{"compound": "ordered Cd0.2Zn0.8Se", "space_group": "#119", "method": "r2SCAN", "enthalpy of formation [eV per atom]": -0.82}
{"compound": "NiAu4", "space_group": "#139", "method": "MS0", "remark": "doubtful: it includes the strain energy of another functional's geometry", "enthalpy of formation [eV per atom]": 0.05}
{"compound": "MnW5", "space_group": "Cmmm", "system": "spins ferromagnetic", "method": "r2SCAN", "remark": "doubtful: it includes the strain energy of another functional's geometry", "enthalpy of formation [eV per atom]": 0.12}
{"compound": "Hf4C3Se", "space_group": "Cmmm", "method": "rSCAN", "remark": "doubtful: it includes the strain energy of another functional's geometry", "enthalpy of formation [eV per atom]": -1.06}
{"compound": "La2YSbAs", "space_group": "Pmc21", "method": "PBEsol", "enthalpy of formation [eV per atom]": -1.15}
{"compound": "Ga4NAs2Sb", "space_group": "#160", "method": "LDA", "remark": "doubtful: it includes the strain energy of another functional's geometry", "enthalpy of formation [eV per atom]": -0.13}
{"compound": "ZrMo2S8", "space_group": "#12", "method": "rSCAN", "remark": "doubtful: it includes the strain energy of another functional's geometry", "enthalpy of formation [eV per atom]": -0.63}
{"compound": "mercury(II) sulfide", "space_group": "#160", "experiment": "HgS (phase not stated): formation enthalpy = -58.16 kJ/mol (298 K)", "method": "r2SCAN", "enthalpy of formation [eV per atom]": -0.19}
{"compound": "FeNi6", "space_group": "#166", "method": "MACE-MPA-0 (machine-learned potential)", "enthalpy of formation [eV per atom]": 0.00}
{"compound": "BiIn2FeO6", "space_group": "#146", "method": "LDA", "remark": "not the ground state; doubtful: it includes the strain energy of another functional's geometry", "enthalpy of formation [eV per atom]": -1.56}
{"compound": "Ga3AlN2As2", "space_group": "Pm", "method": "LDA", "remark": "doubtful: it includes the strain energy of another functional's geometry", "enthalpy of formation [eV per atom]": -0.39}
{"compound": "Cu2Si2PBi3", "space_group": "#5", "method": "PBEsol", "enthalpy of formation [eV per atom]": 0.22}
{"compound": "Pu2Pt2Ga", "space_group": "#127", "method": "PET-OMat-S (machine-learned potential)", "remark": "not the ground state", "enthalpy of formation [eV per atom]": -0.80}
{"compound": "ordered Sn0.25Ge0.75S", "space_group": "#47", "method": "mBEEF", "remark": "doubtful: it includes the strain energy of another functional's geometry", "enthalpy of formation [eV per atom]": -0.12}
{"compound": "CrTi2HfC2N2", "space_group": "Cm", "system": "Cm order with 54% unlike pairs", "method": "PBEsol", "enthalpy of formation [eV per atom]": -1.14}
{"compound": "Pb2Hg2ZnSe5", "space_group": "#119", "method": "r2SCAN", "enthalpy of formation [eV per atom]": -0.38}
{"compound": "ordered AcY2O4I0.5Br0.5", "space_group": "#139", "method": "r2SCAN", "enthalpy of formation [eV per atom]": -3.48}
{"compound": "CrMnRh4Al2", "space_group": "P4/mmm", "method": "PBEsol", "enthalpy of formation [eV per atom]": -0.57}
{"compound": "UFe4Al", "space_group": "#216", "method": "rVV10", "remark": "doubtful", "enthalpy of formation [eV per atom]": -0.11}
{"compound": "TiVB2", "space_group": "#14", "method": "PET-OMat-S (machine-learned potential)", "enthalpy of formation [eV per atom]": -0.82}
{"compound": "SnHg3S4", "space_group": "#25", "method": "r2SCAN", "remark": "doubtful: it includes the strain energy of another functional's geometry", "enthalpy of formation [eV per atom]": -0.16}
{"compound": "Ni2PdIn2", "space_group": "P3m1", "method": "PBEsol", "enthalpy of formation [eV per atom]": -0.20}
{"compound": "NbSn2S6", "space_group": "#148", "method": "HSE06", "remark": "doubtful: it includes the strain energy of another functional's geometry", "enthalpy of formation [eV per atom]": -0.58}
{"compound": "VWS3Se", "space_group": "#156", "method": "LAK", "remark": "doubtful: it includes the strain energy of another functional's geometry", "enthalpy of formation [eV per atom]": -0.83}